rev-vdW-DF2 gives SiHOC(CH$_{3}$)(CHC(CH$_{3}$)(O)) adsorbed on the Ru (0001) facet a Si-H bond length within the adsorbate of 1.50 Å. rev-vdW-DF2 predicts that adsorbed SiH$_{3}$Br on Si-terminated C54-TiSi$_{2}$(111) (remark: a pose with a barely broken bond is lower; some starts fell apart, so it may be short-lived) has a Si-H bond length within the adsorbate of 1.49 Å and a Si-Br bond length within the adsorbate of 2.24 Å. rev-vdW-DF2 gives SiHOC(CH3)(CHC(CH3)(O)) adsorbed on Si-terminated MnP-type RhSi(011) (axes b < a < c) a Si-H bond length within the adsorbate of 1.50 Å. rev-vdW-DF2 gives surface-bound SiH$_{4}$ on silicon-terminated tetragonal MoSi$_{2}$(112) a Si-H bond length within the adsorbate of 1.49 Å. rev-vdW-DF2 gives Si$_{2}$H$_{6}$ on Si-terminated CoSi$_{2}$(111) with 16.1 preadsorbed Si atoms per nm² (in-plane cell area 1.12 nm²) a Si-H bond length within the adsorbate of 1.50 Å and a Si-Si bond length within the adsorbate of 2.36 Å. rev-vdW-DF2 gives surface-bound Si$_{2}$H$_{6}$ on silicon-terminated tetragonal WSi$_{2}$(112) a Si-H bond length within the adsorbate of 1.50 Å and a Si-Si bond length within the adsorbate of 2.35 Å. rev-vdW-DF2 predicts that cyclo[C(CH$_{2}$CH$_{3}$)(SiH)CHCHCHCH]* on Ni-terminated δ-Ni$_{2}$Si(100) (b < a < c setting) has a Si-H bond length within the adsorbate of 1.79 Å. rev-vdW-DF2 predicts that SiHOC(CF3)(CHC(CF3)(O)) adsorbed on Ir(211) has a Si-H bond length within the adsorbate of 1.51 Å and a longest C-F bond length within the adsorbate of 1.36 Å. rev-vdW-DF2 gives the surface species SiH$_{2}$OCH(CH$_{2}$N(CH$_{3}$)$_{2}$)(CH$_{3}$) on Si-terminated NiSi$_{2}$(111) a Si-H bond length within the adsorbate of 1.50 Å. rev-vdW-DF2 predicts that SiHOCH(CH2N(CH3)2)(CH3) adsorbed on Ni/Si-terminated NiSi(010) (axes b < a < c) has a Si-H bond length within the adsorbate of 1.50 Å.